Computed values

| formula | space group | case | theory | remark | E_form [eV] |
|---|---|---|---|---|---|
| magnesium manganese scandium sulfide Mg2Mn3ScS8 | C2/m | neutral Mn vacancy, site 2a at 0 0 0, Mn-rich | r²SCAN | ends as Mg on Mn's site beside a vacancy of Mg | 3.01 |
| Y2C electride | - | neutral C vacancy, C-rich | r2SCAN+rVV10 | - | 1.73 |
| CuHg2AlSe4 | I-4 | neutral Al vacancy, Al-rich | r2SCAN+rVV10 | ends as Cu on Al's site beside a vacancy of Cu | 2.95 |
| Ca3Ni3Si2 | Pnma | neutral Ca vacancy, site 4c at 0.14 0.25 0.43, Ca-rich | r²SCAN | - | 2.25 |
| dehydroxylated pyrophyllite (Al2Si4O11) | - | neutral Si vacancy, site 2i at 0.23 0.51 0.7, Si-rich | r2SCAN+rVV10 | ends as another defect, in which one Al atom has moved into the empty site | 14.42 |
| calcium vanadium oxide Ca2V2O7 | C2/m | neutral O vacancy, site 4i at 0.39 0 0.71, O-rich | r²SCAN | - | 5.31 |
| copper indium aluminum telluride Cu2InAlTe4 | I-42m | neutral In vacancy, In-rich | r2SCAN+rVV10 | ends as Cu on In's site, 4.3 Å from a vacancy of Cu | 1.57 |
| benitoite-type BaZrSi3O9 | - | neutral Si vacancy, Si-rich | r²SCAN | - | 13.15 |
| CuZn2GaTe4 | I-42m | neutral Ga vacancy, Ga-rich | r2SCAN+rVV10 | ends as Cu on Ga's site, 4.3 Å from a vacancy of Cu | 1.95 |
| Mg2GeO4 | Fd-3m | neutral Ge vacancy, Ge-rich | r²SCAN | - | 11.58 |
| D019 Mn3Ga | P63/mmc | neutral Ga vacancy, Ga-rich | r²SCAN | ends as Mn on Ga's site, 4.8 Å from a vacancy of Mn | 1.73 |
| Sr4CaMn2O6S2 | P-4m2 | neutral Sr vacancy, site 2g at 0 0.5 0.2, Sr-rich | r²SCAN | ends as Ca on Sr's site beside a vacancy of Ca | 3.82 |
| Mo3Al2C | P4132 | neutral Mo vacancy, Mo-rich | r²SCAN | ends as Al on Mo's site, 4.8 Å from a vacancy of Al | 1.15 |
| 19H-SiC | P3m1 | neutral C vacancy, site 1a at 0 0 0.93, C-rich | r²SCAN | - | 4.90 |
| lanthanum bismuth oxide LaBiO4 | C2/c | neutral La vacancy, La-rich | r²SCAN | ends as another defect, in which one Bi atom has moved into the empty site | 12.58 |
| aluminum ruthenium oxide AlRuO4 | P2_1/c | neutral Ru vacancy, Ru-rich | r²SCAN | ends as Al on Ru's site, 4.5 Å from a vacancy of Al | 6.71 |
| double perovskite La2ZnRhO6 | - | neutral Rh vacancy, Rh-rich | r²SCAN | ends as Zn on Rh's site beside a vacancy of Zn | 3.89 |
| orthorhombic MnCoSi | - | neutral Mn vacancy, Mn-rich | r²SCAN | ends as Co on Mn's site beside a vacancy of Co | 2.17 |
| orthorhombic ZnSiN2 | - | neutral Si vacancy, Si-rich | r²SCAN | - | 11.03 |
| LiCr2TiSe6 | P-3m1 | neutral Cr vacancy, Cr-rich | r2SCAN+rVV10 | ends as Li on Cr's site, 4.8 Å from a vacancy of Li | 3.95 |
| PtAu | P-3m1 | neutral Pt vacancy, Pt-rich | r²SCAN | ends as Au on Pt's site beside a vacancy of Au | 0.37 |
| CaMgGeO4 | Pnma | neutral Ca vacancy, Ca-rich | r²SCAN | ends as Mg on Ca's site beside a vacancy of Mg | 11.13 |
| cobalt germanide Co3Ge2 | R-3m | neutral Ge vacancy, site 6c at 0 0 0.12, Ge-rich | r²SCAN | ends as Co on Ge's site, 4.3 Å from a vacancy of Co | 1.96 |
| silver palladium fluoride AgPdF6 | P-1 | neutral Pd vacancy, Pd-rich | r²SCAN | ends as Ag on Pd's site beside a vacancy of Ag | 6.75 |
| copper vanadium sulfide Cu3V4S8 | Cm | neutral vanadium vacancy, site 4b at 0.11 0.28 0.56, V-rich | r²SCAN | ends as Cu on V's site, 4.0 Å from a vacancy of Cu | 3.09 |
| cobalt niobium sulfide CoNb3S6 | P6_322 | neutral Nb vacancy, site 4f at 1/3 2/3 0.5, Nb-rich | r²SCAN | ends as Co on Nb's site beside a vacancy of Co | 4.68 |
| silver bismuth sulfide AgBi6S9 | C2/m | neutral Ag vacancy, Ag-rich | r2SCAN+rVV10 | ends as Bi on Ag's site, 4.6 Å from a vacancy of Bi | -0.15 |
| yttrium iron boride Y4Fe3B6 | C2/m | neutral Y vacancy, site 4i at 0.44 0 0.23, Y-rich | r²SCAN | - | 2.21 |
| strontium bismuth copper selenide SrBiCuSe3 | P2_1/m | neutral Bi vacancy, Bi-rich | r2SCAN+rVV10 | ends as Sr on Bi's site, 4.6 Å from a vacancy of Sr | 0.19 |
| Zn4B6O12Se | I-43m | neutral B vacancy, B-rich | r²SCAN | - | 11.11 |
| Mn2VGa | Fm-3m | neutral Ga vacancy, Ga-rich | r²SCAN | ends as V on Ga's site beside a vacancy of V | 1.94 |
| strontium gallium germanide SrGaGe | P6_3/mmc | neutral Ge vacancy, Ge-rich | r²SCAN | ends as Ga on Ge's site, 4.9 Å from a vacancy of Ga | 0.57 |